Calculated properties

SiO2-on-silicon system with (001) substrate orientation, Si atom (bonded to 3 Si at 2.34 to 2.39 Å and 1 P at 2.35 Å; bonded to the added P; 2.4 Å into the Si from the interface) at P on Si's site with added H (charge +2; 2.7 Å into the Si from the interface) in a stack by HSE06 ΔSCF (remark: atoms' shifts narrowly missed their lab check; one small model of the interface; the frozen core made Si's shifts 12% too large in test molecules) => Si 2p core-level shift relative to the same atom in the defect-free structure 1.24 eV
Al0.25Ga0.75N with Si3N4 films on its polar faces, Si atom (bonded to 4 N at 1.74 to 1.91 Å; 4.1 Å from the defect's centre; 2.2 Å into the amorphous Si3N4 from the interface at the metal face (0001) of Al0.25Ga0.75N) at a Ga dangling bond (backed by three N) (charge +1; 1.1 Å into the Al0.25Ga0.75N from the interface at the metal face (0001) of Al0.25Ga0.75N) in a stack by PBEsol ΔSCF on HSE06 geometries (remark: atoms' shifts narrowly missed their lab check; one small model of the interface; the frozen core made Si's shifts 12% too large in test molecules) => Si 2p core-level shift relative to the same atom in the defect-free structure 0.33 eV, initial-state part of the defect-induced Si 2p BE shift (same atom, with vs. without the defect) 0.26 eV, core-hole screening contribution to the Si 2p shift with respect to the same atom in the absence of the defect 0.07 eV
orthorhombic Hf0.5Zr0.5O2(100) on amorphous SiO2, Si atom (bonded to 4 O at 1.59 to 1.63 Å; 7.3 Å from the defect's centre; 0.6 Å into the amorphous SiO2 from the interface) at interstitial H (charge +1; 2.1 Å into the amorphous SiO2 from the interface) in a stack by r2SCAN ΔSCF on HSE06 geometries (remark: atoms' shifts narrowly missed their lab check; one small model of the interface; the alloy is an ordered stand-in; the frozen core made Si's shifts 12% too large in test molecules) => Si 2p core-level shift with respect to the mean binding energy in the interior of a-SiO2 without the defect -0.59 eV
4H-SiC (P63mc), Al on Si's site next to a vacancy of C, 4H polytype, charge -1, on the C site with 4 Si at 1.88 to 1.90 Å and the Si site with 4 C at 1.88 to 1.89 Å, atom: Si with 3 C at 1.88 to 1.94 Å, 1.9 Å from the defect by PBEsol ΔSCF on r2SCAN geometries (remark: such values missed their lab check; the ground state's spin is unsure; the frozen core may make Si's shifts 10 to 20% too large) => Si 2p XPS chemical shift vs. the equivalent site in the defect-free crystal -1.33 eV, Si 2p XPS chemical shift vs. the mean of all silicon sites in the defect-free crystal -1.31 eV